Computed values

Compound; Case; Method; Interlayer binding energy E_b of the two sheets [J/m2]
lutetium oxybromide; atomically thin sheet, parallel-stacked bilayer, Br on top of Br; r²SCAN+D4; 0.119
In2SeS; atomically thin sheet, 2L, parallel, top-layer S over bottom-layer In; PET-OMAD-S+D3(BJ) (machine-learned potential); 0.467
Pb2Bi2S5; atomically thin sheet, 2L, parallel, top-layer S over bottom-layer Bi; rev-vdW-DF2; 0.263
zinc metastannate; atomically thin sheet, untwisted bilayer, O over a subsurface O site of the other layer; MACE-MPA-0+D3(BJ) (machine-learned potential); 0.463